{"compound": "GaZn9Ag2", "space_group": "P4/mmm", "method": "r2SCAN meta-GGA", "V/N [Å3/atom]": 15}